DFT results

Calculations on Zn2Sn2Bi3As (C2, #5) with GGA-PBEsol yield a ΔEf of 0.06 eV atom⁻¹.
With r²SCAN, we obtain for α-NaAlO2 (R-3m, #166) a ΔEf of -2.85 eV atom⁻¹. In experiments on NaAlO2 (Pna21), the formation enthalpy is -2.9359 eV/atom (298 K).
With HSE, we obtain for BaMgGe (P4/nmm, #129) (remark: doubtful: it includes the strain energy of another functional's geometry) a ΔEf of -0.61 eV atom⁻¹.
With SevenNet-0 (machine-learned potential), we obtain for AlGa2NO7 (Cm) a ΔEf of -1.53 eV atom⁻¹.